Calculated properties

rev-vdW-DF2 predicts that an ordered monolayer of the thiol C8H18S (R-SH → RS* + ½ H2, R = octyl) on bare WC(0001), ending in W (3.9 molecules per nm², 2 per cell) (remark: this kind of calculation missed its lab check; such changes were mostly too negative) has a work function shift ΔΦ on coating of -2.17 eV.
r²SCAN predicts that an extra La atom in amorphous MgAl2O4 (Fermi level at mid-gap) (remark: not checked against measurements; a learned potential made the glass) has a charge state with the lowest formation energy of 3 e.
HSE06 on r2SCAN geometries gives a Zn atom (bonded to 4 O; 3.05 Å from the defect) at an O vacancy (charge 0; the missing O was bonded to 2 In, 1 Ga and 1 Zn; nearest metals Ga at 1.5 Å, In at 2.1 Å, In at 2.6 Å, Zn at 2.9 Å and Zn at 3.0 Å) in amorphous multicomponent oxide with In, Ga and Zn cations in a mole ratio of 3:2:1 (remark: such values missed their lab check; a learned potential made the glass) a QCC C_Q for Zn-67 of 31.0 MHz.
r2SCAN with half a core hole gives an O atom (neighbours Zn at 1.92 Å (which has 4 O), Zn at 1.93 Å (4 O), In at 2.06 Å (5 O), Zn at 2.32 Å (4 O); 3.52 Å from the defect) at an O vacancy (charge +2; the missing O was bonded to 2 In and 1 Zn; nearest metals In at 2.4 Å, In at 2.4 Å, Zn at 2.7 Å, Zn at 3.0 Å and Zn at 3.4 Å) in amorphous In-Zn-O with In:Zn = 1:3 (remark: such values missed their lab check; a learned potential made the glass) an O K-edge absorption onset shift relative to the same atom without the defect of -0.13 eV and an O K-edge XANES centroid shift (same atom, with defect minus without) of 0.04 eV.
HSE06 ΔSCF on r2SCAN geometries predicts that As on Te's site next to In on Cd's site in zinc-blende CdTe [F-43m] (charge 0, atom: As with 1 In at 2.59 Å and 3 Cd at 2.62 to 2.63 Å, part of the defect) (remark: such values missed their lab check) has an As 3d binding energy minus that of arsenic substituting for tellurium in charge state -1 of 0.69 eV.
r2SCAN+rVV10 gives MoCl5 on clean Si0.5Ge0.5(100)-p(2×2) with buckled dimers (coverage 0.82 per nm², intact) (remark: this method missed its lab check; the gap nearly closes, so it's sensitive to the cell and method; one random arrangement of the alloy; at best metastable, as a reacted form is lower in r2SCAN+rVV10) an adsorption energy E_ads (negative = exothermic) of -3.00 eV.
r²SCAN predicts that a Zn atom (bonded to 5 O; to 4 O without the defect; 2.36 Å from the defect) at interstitial H (charge -1; as a hydroxyl; nearest metals Zn at 2.4 Å, Zn at 2.4 Å, Zn at 2.6 Å, Zn at 2.8 Å and In at 2.9 Å) in amorphous In-Zn-O with In:Zn = 1:5 (remark: such values missed their lab check; a learned potential made the glass; it may ionize in a larger cell; metals trap two of the electrons, and in HSE06 such forms are almost never as stable as charge +1) has a QCC C_Q for Zn-67 of -9.0 MHz and a quadrupolar asymmetry of 0.76.
PBEsol ΔSCF on r2SCAN+rVV10 geometries predicts that an N atom (in C6H18HfN3; bonded to 2 C and Hf; one of 3 alike) of the adsorbed product of the step S-H* + Hf(NMe2)4 → S-Hf(NMe2)3* + HNMe2 on (2×1)-reconstructed Ge(100) surface with one Ge–SH and one Ge–H per dimer, all Ge–SH on the same side of the row (coverage 0.78 per nm²) (remark: not checked against measurements; the product may have lower forms) has a N 1s binding energy minus that of N bonded to 2 C and one Hf in Hf(NMe2)4 gas of -0.07 eV.